crystal  case  theory  remark  result
bare, unpassivated (-111) surface of the monoclinic polymorph of HfO2  C atom (bonded to 2 F and C, and to Hf of the surface) of intact adsorbed hexafluorobutadiene, 0.76 nm⁻² coverage  HSE06 ΔSCF on r2SCAN+rVV10 geometries  not checked against measurements; at best metastable, as a reacted form is lower  core-level C 1s binding-energy shift (relative to C bonded to 2 F and C in gaseous C4F6) -2.84 eV
α-cristobalite SiO2(101) with 4.9 single silanols per nm²  C atom (bonded to H, O and 2 C; one of 4 alike) of intact adsorbed Zr(OiPr)4, coverage 0.61 per nm²  PBEsol ΔSCF on r2SCAN+rVV10 geometries  not checked against measurements; at best metastable, as a reacted form is lower  core-level C 1s binding-energy shift (relative to C bonded to H, O and 2 C in gaseous Zr(OiPr)4) -0.39 eV
pristine α-Al2O3(0001)  C atom (bonded to 3 H and Al, and to Al of the surface) of intact adsorbed AlMeCl2, 0.73 nm⁻² coverage  PBEsol ΔSCF on r2SCAN+rVV10 geometries  not checked against measurements  core-level C 1s binding-energy shift (relative to C bonded to 3 H and Al in gaseous AlMeCl2) -0.83 eV